Computed values

MnCsP₄O₁₂ in P2₁
functional: r²SCAN+U
formation energy relative to the convex hull: 0.0 meV atom⁻¹
calculated density: 3.22 g cm⁻³

NaRuP₂O₈ in R-3
functional: HSE
calculated direct band gap: 2.10 eV

PdCoY₂Ge₄ in Amm2
functional: r²SCAN
C_abs/V of a small sphere in water (400–700 nm): 15 μm²/μm³
C_abs/V of a small sphere in water (700–1350 nm): 7.3 μm²/μm³

Au₂SeBr₃ in P-1
functional: r²SCAN+rVV10
CB effective mass mn* within the layers: 0.39 m_0
electron DOS mass mde: 1.9 m_0
300 K effective density of conduction-band states NC: 6.7e+19 cm^-3
energy separation to the next conduction band: 0.46 eV
hole effective mass: 0.77 m_0
effective hole mass in the layer plane: 0.61 m_0

Sr3MgAu3 in C2/m
functional: r²SCAN
average Bader volume per Sr atom: 21.8 Å^3
average Bader volume per Mg atom: 9.6 Å^3
average Bader volume per Au atom: 41.5 Å^3

Cs2BaP4O12 in I-4
functional: r²SCAN
cell volume per atom: 18.1 Å³ per atom

Sn₃FeY in Amm2
functional: r²SCAN
intraband plasma frequency: 3.50 eV
root-mean-square Fermi velocity: 5.22 ×10⁵ m/s
λ × ρ0: 22.1 ×10⁻¹⁶ Ω m²
ωp,min: 2.90 eV
plasma frequency along the direction where it is highest: 4.38 eV
resistivity × MFP along the best axis: 13.7 ×10⁻¹⁶ Ω m²

Co₃ScB₂ in P6/mmm
functional: r²SCAN
E_form: -0.46 eV/atom

Cu₃NiSc₂ in R-3m
functional: r²SCAN
Cu–Cu nearest-neighbor distance: 2.48 Å
Ni–Cu nearest-neighbor distance: 2.48 Å
Sc–Cu nearest-neighbor distance: 2.90 Å

C₁₈H₈BrClF₂O₃ in P-1
functional: r²SCAN+rVV10
absolute value of the nuclear quadrupole coupling constant of chlorine: 70.5 MHz
max. NQR freq. (Cl): 35.4 MHz

Pd₁₄RhMn in Amm2
functional: r²SCAN
Mn 3d partial density of states at the Fermi level per eV per Mn atom: 0.14
Rh 4d partial density of states at the Fermi level per eV per Rh atom: 1.13
Pd 4d partial density of states at the Fermi level per eV per Pd atom: 1.02

Ni₄Ti₃Zr₂ in P2₁/c
functional: r²SCAN
intraband plasma frequency: 1.73 eV
root-mean-square Fermi velocity: 1.41 ×10⁵ m/s
λ × ρ0: 25.5 ×10⁻¹⁶ Ω m²
ωp,min: 1.69 eV
plasma frequency along the direction where it is highest: 1.78 eV
resistivity × MFP along the best axis: 24.0 ×10⁻¹⁶ Ω m²

Pd₃La₂Si in Pmm2
functional: r²SCAN
per-atom electron population of the occupied La(5d) states: 2.0
occupied La 5d band center relative to the Fermi level: -2.51 eV
per-atom electron population of the occupied La(4f) states: 0.2
occupied La 4f band center relative to the Fermi level: -2.07 eV
per-atom electron population of the occupied Pd(4d) states: 9.3
occupied Pd 4d band center relative to the Fermi level: -3.25 eV

Au₃PdSr₂ in Pmm2
functional: r²SCAN
CIELAB lightness L*: 70
redness (a*): -1
b* (CIELAB color): 4
chroma (C*ab): 4

FeBa₂TeO₆ in I4/mmm
functional: r²SCAN+U
cell volume per atom: 13.8 Å³ per atom

AlCoFeNb in F-43m
functional: r²SCAN
real permittivity ε′ at 633 nm: 14
optical dielectric constant (imaginary part, 633 nm): 23

Ga₂CaBa₂P₄ in C2/m
functional: r²SCAN+rVV10
elastic constant C11: 86.3 GPa
elastic constant C12: 25.9 GPa
elastic constant C13: 27.0 GPa
elastic constant C22: 110 GPa
elastic constant C23: 31.5 GPa
elastic constant C33: 102 GPa

CaLa2H8 in Immm
functional: r²SCAN shifted to the HSE06 gap
refractive index na at 589 nm: 2.73
index of refraction for b-polarized light (589 nm): 2.56
nc(589 nm): 2.55

Pt₂EuCeGe₄ in Amm2
functional: r²SCAN
E_form: -0.90 eV/atom

MoNbCa₂O₆ in P2₁/c
functional: r²SCAN+U
average Bader volume per Ca atom: 11.6 Å^3
average Bader volume per Nb atom: 8.8 Å^3
average Bader volume per Mo atom: 12.1 Å^3
average Bader volume per O atom: 13.1 Å^3

Co₃K₂S₄ in Fddd
functional: r²SCAN
Co–S nearest-neighbor distance: 2.19 Å
K–S nearest-neighbor distance: 3.30 Å

RhSb in P63/mmc
functional: r²SCAN
Rh–Sb nearest-neighbor distance: 2.69 Å

AgCuSr₄N₂ in Amm2
functional: r²SCAN
average Bader volume per Sr atom: 20.3 Å^3
average Bader volume per Cu atom: 30.8 Å^3
average Bader volume per Ag atom: 34.3 Å^3
average Bader volume per N atom: 21.5 Å^3

SnSrBa₂S₄ in Imma
functional: r²SCAN+rVV10
hole eff. mass (a direction): 0.75 m_0
hole eff. mass (c direction): 0.89 m_0
mh* (∥ b): 0.97 m_0